{"formula": "Cu2SiS3", "sg": "Imm2", "case": "(100) surface, 10.9 Å film", "xc": "hybrid DFT (HSE06)", "calculated electronic band gap [eV]": 1.75, "lab value": "bulk Cu2SiS3 (phase not stated): band gap = 2.56 eV"}
{"formula": "HfFeP", "sg": "Pnma", "xc": "DFT (r2SCAN)", "calculated electronic band gap [eV]": 0.00}
{"formula": "Ba₂TaO₄", "sg": "I4/mmm", "case": "(001) surface, 19.9 Å slab", "xc": "HISS", "calculated electronic band gap [eV]": 0.00}
{"formula": "NbPd", "case": "(101) film, approx. thickness: 9 Å, orientation: {111} (parent cubic basis)", "xc": "SCAN+rVV10", "calculated electronic band gap [eV]": 0.00}
{"formula": "LiSbO₂", "sg": "P2₁/m", "xc": "MN15", "calculated electronic band gap [eV]": 5.63}
{"formula": "HfAuN", "sg": "R-3m", "case": "(11-20) surface, 10.5 Å film", "xc": "HISS", "calculated electronic band gap [eV]": 0.77}
{"formula": "W₃Mo", "sg": "P4/nmm", "xc": "hybrid DFT (HSE06)", "calculated electronic band gap [eV]": 0.00}
{"formula": "CaMgIn", "sg": "P6̄2m", "case": "(101̄0) surface, 13.8 Å slab", "xc": "hybrid DFT (HSE06)", "calculated electronic band gap [eV]": 0.00}
{"formula": "YLuSi2", "sg": "Pm", "xc": "AM05", "calculated electronic band gap [eV]": 0.00}
{"formula": "Sc₄SiPS₂", "sg": "I4̄m2", "case": "(100) surface, 13.1 Å slab", "xc": "DFT-LDA", "calculated electronic band gap [eV]": 0.00}
{"formula": "Pd₄Se₂Te₅S", "sg": "P1", "xc": "hybrid DFT (HSE06)", "calculated electronic band gap [eV]": 0.00}
{"formula": "Co2Ni3Cu2", "sg": "Cm", "xc": "hybrid DFT (HSE06)", "calculated electronic band gap [eV]": 0.00}
{"formula": "Sr₂CoPtO₆", "case": "(100) film, approximately 8 Å thick, with Se on the outermost O sites", "xc": "DFT-LDA", "calculated electronic band gap [eV]": 0.00}
{"formula": "VSn₃S₃Se₅", "sg": "Pm", "case": "sheet, thickness 1 layer", "xc": "HSE06+D3(BJ)", "remark": "doubtful: the cells may be in different spin or electronic states, so their differences needn't come from the stated change", "calculated electronic band gap [eV]": 0.40}
{"formula": "InGaAl₂P₂Sb₂", "sg": "Cm", "case": "(010) surface, 10.4 Å slab", "xc": "DFT (PBEsol)", "calculated electronic band gap [eV]": 0.68}
{"formula": "Y₂PdGe", "sg": "Amm2", "case": "(110) surface, 11.5 Å slab", "xc": "HSE12", "calculated electronic band gap [eV]": 0.00}
{"formula": "La₃Pt₂NiZnSn₂", "sg": "Amm2", "case": "(010) surface, 6.5 Å slab", "xc": "HSEsol", "calculated electronic band gap [eV]": 0.00}
{"formula": "ThTlTe2Br", "sg": "P21/m", "case": "(110) surface, 8.0 Å film", "xc": "r2SCAN+SOC", "calculated electronic band gap [eV]": 1.71}
{"formula": "Pd₂Ni", "case": "(001) film, approx. thickness: 12 Å, orientation: {110} (parent cubic basis), substitution: Cu for outermost Pd", "xc": "hybrid DFT (HSE06)", "calculated electronic band gap [eV]": 0.00}
{"formula": "Ti₃NiPt₃Bi₄", "sg": "Cm", "xc": "DFT (PBEsol)", "calculated electronic band gap [eV]": 0.28}
{"formula": "Pt6Cu5Al", "sg": "Cmmm", "xc": "hybrid DFT (HSE06)", "calculated electronic band gap [eV]": 0.00}
{"formula": "Mg₂Pt₄Pd₂B", "sg": "I4/mmm", "case": "(101) surface, 9.3 Å slab", "xc": "DFT (PBEsol)", "calculated electronic band gap [eV]": 0.00}
{"formula": "Mg₃TiRh₄", "sg": "P4/mmm", "xc": "DFT (r2SCAN)", "calculated electronic band gap [eV]": 0.00}
{"formula": "Pb₂Cd₆Se₄Te₃S", "sg": "Fmm2", "xc": "WC", "calculated electronic band gap [eV]": 0.88}
{"formula": "Fe4Co3", "sg": "R-3m", "case": "(0001) surface, 11.3 Å film", "xc": "hybrid DFT (HSE06)", "calculated electronic band gap [eV]": 0.00}
{"formula": "Mo₂SeS₃", "case": "sheet", "xc": "hybrid DFT (HSE06)", "calculated electronic band gap [eV]": 2.18}
{"formula": "SrMg₂P₂", "sg": "P3̄m1", "case": "(112̄0) surface, 12.8 Å slab", "xc": "HSE12s", "calculated electronic band gap [eV]": 2.29}
{"formula": "YRe4Si2", "sg": "P42/mnm", "case": "(001) surface, 6.2 Å film", "xc": "hybrid DFT (HSE06)", "calculated electronic band gap [eV]": 0.00}
{"formula": "TiNbSi", "sg": "P6̄2m", "case": "(101̄0) surface, 11.7 Å slab", "xc": "hybrid DFT (HSE06)", "calculated electronic band gap [eV]": 0.00}
{"formula": "BiSbSe2Te", "sg": "R3m", "case": "sheet, 1 layer", "xc": "rev-vdW-DF2", "calculated electronic band gap [eV]": 0.86, "lab value": "bulk BiSbSe2Te (phase not stated): band gap = 0.3 eV (single crystal, approximate, bulk gap of topological insulator)"}
{"formula": "Au", "xc": "rev-vdW-DF2", "calculated electronic band gap [eV]": 0.00, "lab value": "band gap = 0 eV (a metal, no gap)"}
{"formula": "Ti₃Pd₄", "sg": "I4/mmm", "xc": "DFT (r2SCAN)", "calculated electronic band gap [eV]": 0.00}